Simulation summary

| Compound | Space group | System | Theory | Remark | min. optical phonon freq. at Γ (imag. as negative) [cm-1] |
|---|---|---|---|---|---|
| Cr6O | P-31m | - | GGA-PBEsol | - | 113.7 |
| AuCdGa2 | Cmcm | - | PET-OMat-S (machine-learned potential) | - | 33.20 |
| C20H10N2 | P-1 | at 4.5 GPa | rVV10 | doubtful: the cell isn't fully relaxed | 61.79 |
| In3GaAs3Sb | P4/mmm | - | PET-OMAD-S (machine-learned potential) | - | -54.38 |